TaMoS2Se2 in P3m1, +3% biaxial strain in the (0001) plane, other dimensions held
functional: PBE+D3(BJ)
theoretical E<sub>gap</sub>: 0.0 eV

ordered Ge<sub>0.75</sub>Si<sub>0.25</sub>O<sub>2</sub> in P2, biaxial ε<sub>∥</sub> = -1.5%, (100) plane
functional: HSE06@PBE
theoretical lowest direct bandgap: 4.799 eV

GeMg<sub>2</sub>SSe<sub>6</sub>, two-dimensional crystal
functional: DFT (PBE)
average nearest-neighbor distance: 2.456 Å
out-of-plane distance between the outermost atoms: 3.678 Å
cell parameter a: 6.834 Å
average distance from the Ge site to its 4 nearest neighbors: 2.360 Å

Na<sub>3</sub>NbO<sub>8</sub> in I-42m
functional: SevenNet-0 (machine-learned potential)
remark: without LO-TO splitting
ω<sub>max</sub>(Γ): 852 cm⁻¹

diamond cubic Si in Fd-3m
functional: DFT (r2SCAN)
theoretical E<sub>gap</sub>: 0.8 eV
observed: band gap = 1.12 eV (diamond structure)

As<sub>2</sub>In<sub>5</sub>P<sub>2</sub>Sb in Imm2, biaxial ε<sub>∥</sub> = +1.5%, (001) plane
functional: DFT (PBE)
strain energy: 2.767 meV per atom
mean in-plane stress (negative in compression): 0.997 GPa

bulk Janus 2H-MoSSe, pressurized to 1 GPa
functional: r²SCAN+D3(BJ)
volume: 19 Å³ per atom

anti-CdCl2-type Cs2O in R-3m, -3.6% biaxial strain in the (0001) plane
functional: DFT (PBE)
m<sub>e</sub>*: 0.46 m₀

AsGaTi<sub>6</sub> in P-6m2
functional: SevenNet-l3i5 (machine-learned potential)
volume: 16 Å³ per atom

FeCo3 in Cmmm
functional: BLYP
volume: 12 Å³ per atom

CoCs<sub>2</sub>F<sub>6</sub>Na in Fm-3m
functional: DFT (PBEsol)
formation energy per atom: -2.4 eV/atom

cubic perovskite barium titanium oxide, biaxial ε<sub>∥</sub> = -4.5%, (001) plane
functional: GW (G₀W₀@PBE)
theoretical lowest direct bandgap: 3.231 eV
observed: unstrained BaTiO3 (Pm-3m): band gap = 3.41 eV (thermal gap from high-temperature equilibrium conductivity (above 600 C), conductivity minimum vs PO2)

In<sub>3</sub>N<sub>4</sub>Y in Cmmm
functional: DFT-LDA
remark: doubtful: it includes the strain energy of another functional's geometry
formation energy per atom: -0.5 eV/atom

BAlNSb in Pmm2, at 12 GPa
functional: DFT (PBE)
mean density of states in a window of roughly ±0.2 eV centred on E<sub>F</sub>: 0.212 states/eV per atom
mean Fermi speed: 7.822 10⁵ m/s

Ni3SnPbS2 in R-3m, +1% biaxial strain in the (0001) plane
functional: DFT (PBE)
mean density of states in a window of roughly ±0.2 eV centred on E<sub>F</sub>: 0.516 states/eV per atom
strain energy: 0.957 meV per atom
mean in-plane stress (negative in compression): 0.924 GPa

ordered Cd<sub>0.5</sub>Zn<sub>0.5</sub>O in P4mm, keeping the SnZnO<sub>2</sub> lattice
functional: rVV10
mean density of states in a window of roughly ±0.2 eV centred on E<sub>F</sub>: 0.208 states/eV per atom
mean Fermi speed: 4.172 10⁵ m/s